Computed values

formula; system; method; remark; result
decomposition of surface-bound SiC into carbon and Si adatoms on Mo(321); -; r2SCAN+rVV10//rev-vdW-DF2; not checked against measurements; reaction energy relative to isolated adsorbed species, without coadsorbate interactions 0.04 eV
amorphous SiO2 with a methylated surface, used as a model of SiOCH, having 2.8 Si-CH3 and 1.4 OH per square nanometer; reaction O-H* + HfCp(NMe2)3 → O-Hf(NMe2)3* + CpH (HfCp(NMe2)3 = (cyclopentadienyl)tris(dimethylamido)hafnium), in-plane cell area 1.45 nm²; ωB97M-V//r2SCAN+rVV10; "not checked against measurements; one patch of a glass that a learned potential made; the gaseous product is hardly bound there; the slab may have a lower form"; energy of the adsorbed products relative to the separated reactants -0.56 eV
dissociation of SiF3I* into SiF2I* and F* on Si-terminated hexagonal MoSi2(10-11); -; RPBE//rev-vdW-DF2; not checked against measurements; reaction energy relative to isolated adsorbed species, without coadsorbate interactions -0.15 eV
reaction Ru(CH3CH)Cp(CO)2* → RuCp(CO)2* + CH3CH* on Ru(0001); -; r2SCAN+rVV10//rev-vdW-DF2; this method puts whole depositions too far uphill; reaction energy relative to isolated adsorbed species, without coadsorbate interactions -0.93 eV
the reaction CCHC(O)CHC* → CCHCO* + CHC* on Rh(211); -; RPBE//rev-vdW-DF2; not checked against measurements; reaction energy relative to isolated adsorbed species, without coadsorbate interactions -0.64 eV
bare (111) face of copper; reaction HexSH → SH* + C6H13* (HexSH = hexanethiol), in-plane cell area 0.88 nm²; rev-vdW-DF2//r2SCAN+rVV10; not checked against measurements; energy of the adsorbed products relative to the separated reactants -0.97 eV
bare W(110); "reaction HfCp2Cl2 → HfC10H8Cl* + H* + H* + Cl* (in which further bonds part too; HfCp2Cl2 = dichlorobis(cyclopentadienyl)hafnium), 1.13 nm² cell"; RPBE//r2SCAN+rVV10; "not checked against measurements; other bonds change too"; ΔE, separated reactants → adsorbed products, annealed surface -2.74 eV
Si(100)-(2×1), with one F on each dimer atom; "etch step F(g) → F (on its neighbour Si), with the surface's Si-Si parted (the first reaction of F• near the Si-Si back bond of (*Si)2SiF2; once the site has reacted with 1 F2), 1.18 nm² cell"; r2SCAN+rVV10; not checked against measurements; reaction energy relative to the separated reactants -3.17 eV
amorphous Si2N2O (1.7 NH2/nm², 3.4 OH/nm², 3.4 NH/nm²); reaction O-H* + MoCl5 → O-MoCl4* + HCl, in-plane cell area 1.18 nm²; HSE06-D3(BJ)//r2SCAN+rVV10; "not checked against measurements; its edge-sharing tetrahedra may be unusually reactive; one patch of a glass that a learned potential made; the slab has a lower form"; "energy of the adsorbed products relative to the separated reactants -1.13 eV; overall energy change of reaction from isolated reactants to isolated products -1.07 eV; by-product desorption energy 0.06 eV"
the reaction Ir(cyclo[CCH2CH2CHCHCH2CH2CH])(EtCp)* → Ir(EtCp)* + cyclo[CCH2CH2CHCHCH2CH2CH]* on Ir(211); -; optB88-vdW//rev-vdW-DF2; this method puts whole depositions too far uphill; reaction energy relative to isolated adsorbed species, without coadsorbate interactions -0.53 eV
β-Si3N4(0001) surface terminated with 6.0 OH nm⁻² and 6.0 NH nm⁻²; "reaction N-H* + Hf(NMe2)4 → N-Hf(NMe2)3* + HNMe2 (Hf(NMe2)4 = tetrakis(dimethylamido)hafnium) at a full inhibitor layer of (dimethylamino)trimethylsilane (bound by SiMe3(NMe2) + H* → SiC3H9* + C2H7N; 2.0 per nm²), less one molecule per cell,, in-plane cell area 1.50 nm²"; optB88-vdW//r2SCAN+rVV10; "not checked against measurements; other bonds change too; the slab has a lower form"; overall energy change of reaction from isolated reactants to isolated products -0.60 eV
Al–Br bond cleavage (Al(N(CH3)2)2Br* → Al(N(CH3)2)2* + Br*) on the Al termination of γ-TiAl(110); -; RPBE//rev-vdW-DF2; this method puts whole depositions too far uphill; reaction energy relative to isolated adsorbed species, without coadsorbate interactions 0.08 eV
a-Al2O3 with a surface OH coverage of 7.2 per nm²; "reaction [C4H10O3Si]H* + MoO2Cl2 → [C4H10O3Si]MoO2Cl* + HCl at a full inhibitor layer of butyltrihydroxysilane (bound by Si(nBu)(OH)3 + OH* → SiC4H11O3* + H2O; 3.6 per nm²), less one molecule per cell,, in-plane cell area 1.11 nm²"; HSE06-D3(BJ)//r2SCAN+rVV10; "not checked against measurements; one patch of a glass that a learned potential made; the reference layer relaxed to a lower form; the slab has a lower form"; energy of the adsorbed products relative to the separated reactants -0.51 eV
dissociation of adsorbed CoCl2 into adsorbed CoCl and Cl on the Co/Si-terminated CoSi2(110) surface; -; optB88-vdW//rev-vdW-DF2; this method puts whole depositions too far uphill; reaction energy relative to isolated adsorbed species, without coadsorbate interactions -0.68 eV
the reaction CHNH* → HCN* + H* on Ru/Si-terminated CsCl-type RuSi(110); -; optB88-vdW//rev-vdW-DF2; not checked against measurements; reaction energy relative to isolated adsorbed species, without coadsorbate interactions 0.55 eV
a-TiO2 with a surface OH coverage of 4.1 per nm²; "reaction MoCl5 → MoCl4* + Cl* at a full inhibitor layer of bis(dimethylamino)dimethylsilane (bound by SiMe2(NMe2)2 + H* → SiC4H12N* + C2H7N; 2.0 per nm²), less one molecule per cell,, in-plane cell area 1.46 nm²"; optB88-vdW//r2SCAN+rVV10; "not checked against measurements; a product has no bond to the surface, and might desorb; one patch of a glass that a learned potential made"; energy of the adsorbed products relative to the separated reactants -1.78 eV